DFT results

ωB97M-V//r2SCAN+rVV10 gives the reaction Ru(tmm)(CO)3 → RuC7H6O3* (in which the surface's O-H bond parts; Ru(tmm)(CO)3 = tricarbonyl(trimethylenemethane)ruthenium) on HfO₂(1̄11) (monoclinic, hydroxylated, terminal OH 2.3/nm², bridging OH 2.3/nm²) (1.31 nm² cell) (remark: not checked against measurements) a ΔEr for forming the adsorbed products from the non-interacting reactants of -0.88 eV.
transition-state theory on optB88-vdW//r2SCAN+rVV10 gives the reaction MoF6 → MoF5* + F* at a full inhibitor layer of butanal (bound by butanal → C4H7O* + ½ H2; 4.0 per nm²) on pristine W(110) (1.48 nm² cell, gas at 10 Pa) (remark: not checked against measurements; from a constrained structure, not a true saddle; the adsorbed precursor is ionized, so this holds only at about one per cell; the product can fall back, so it assumes a further step that takes 1 s; the top may be a constrained point on the way into the layer; with estimated vibrations) a log10 of the site-normalised net rate (s⁻¹) at 250 °C, parallel reactions not considered of 0.0, a log10 of the site-normalised net rate (s⁻¹) at 400 °C, parallel reactions not considered of -2.8 and a log10 of the site-normalised net rate (s⁻¹) at 550 °C, parallel reactions not considered of -4.6.
transition-state theory on rev-vdW-DF2//r2SCAN+rVV10 gives the reaction Ru(EtCp)2 → C14H17Ru* + H* (by C-H scission, on the surface's metal atoms; Ru(EtCp)2 = bis(ethylcyclopentadienyl)ruthenium) at a full inhibitor layer of p-toluidine (bound by toluidine → C7H8N* + ½ H2; 5.6 per nm²) on pristine (100) surface of TiN (1.78 nm² cell, gas at 10 Pa) (remark: not checked against measurements; a surface atom is drawn up, over an unknown barrier; from a constrained structure, not a true saddle; its electronic state is in doubt; the final products' energy is unknown; with estimated vibrations) a log10 of the site-normalised net rate (s⁻¹) at 150 °C, parallel reactions not considered of -80.4, a log10 of the site-normalised net rate (s⁻¹) at 250 °C, parallel reactions not considered of -65.2 and a log10 of the site-normalised net rate (s⁻¹) at 350 °C, parallel reactions not considered of -54.9.
transition-state theory on r2SCAN+rVV10 gives tricarbonyl(trimethylenemethane)ruthenium adsorbed on a full inhibitor layer of 1,3-diisopropylimidazol-2-ylidene (bound by IiPr + H* → C9H17N2*; 0.7 per nm²) on methylated a-SiO₂ (SiOCH model) with 2.8 Si-CH₃ and 1.4 OH per nm² (1.45 nm² cell, gas at 10 Pa) (remark: not checked against measurements; one patch of a glass that a learned potential made; the slab may have a lower form; with estimated vibrations) a log10 of the equilibrium fractional coverage by the intact molecule at 250 °C, ignoring reactions of -9.1.